{"compound": "Pd7Au2O10", "space_group": "P-1", "system": "(001) surface", "method": "r2SCAN", "work function [eV]": 6.4}